Simulation summary

amorphous In-Ga-Zn-O (In:Ga:Zn = 3:1:2), O atom (bonded to 1 In, 1 Ga and 1 Zn; 3.65 Å from the defect) at interstitial H (charge -1; as a hydroxyl; nearest metals Zn at 2.3 Å, Ga at 2.4 Å, Zn at 2.7 Å, In at 2.8 Å and Ga at 2.8 Å) / HSE06 on r2SCAN geometries (remark: such values missed their lab check; a learned potential made the glass; it may ionize in a larger cell; metals trap two of the electrons, and in HSE06 such forms are almost never as stable as charge +1; includes a lasting rearrangement of the glass; the sign means little, as η is near 1) / ¹⁷O quadrupolar coupling constant C_Q: -3.63 MHz
Si (space group Fd-3m), interstitial C at the perfect screw dislocation, Burgers vector 1/2⟨110⟩, line along ⟨110⟩, core structure: glide set, reconstructed with a double period, one defect per 15.4 Å of line / r²SCAN / nearest-neighbor distance of C at the dislocation core, charge state 0: 1.9 Å / net atomic charge of C at the dislocation core from Löwdin population analysis, charge state 0: -0.84 e / distance from the dislocation core center to the most stable site, q = 0: 1.0 Å / percentage excess in Voronoi volume, in the pristine core, at its preferred site in charge state 0: 3.2 %
clean molybdenum (110) surface, reaction Ru(PhEt)(Et-chd) → C16H21Ru* + H* (by C-H scission; Ru(PhEt)(Et-chd) = (1-ethyl-1,4-cyclohexadiene)(ethylbenzene)ruthenium), 1.12 nm² surface unit cell / r2SCAN+rVV10 (remark: not checked against measurements) / ΔE, separated reactants → adsorbed products: -4.95 eV
organosilicate glass (SiCOH) with CH3/Si = 2/3 (Si₂₇C₁₈O₄₅H₅₄ model), reaction Si-O + CH3OH → Si-OCH3 + H-O of one molecule with one Si-O bond, at one 1.63 Å bond selected for low transition-state and product energies, attacked Si coordinated by 4 O, leaving O by 2 Si, Si–O–Si angle 126° / PBE0-D3(BJ) on r2SCAN+rVV10 geometries (remark: the same calculation in r2SCAN+rVV10 missed its lab check on reaction energies; the glass is a bond-switching model) / product-state energy with the free molecule plus empty glass as the zero of energy (negative = more stable): -0.51 eV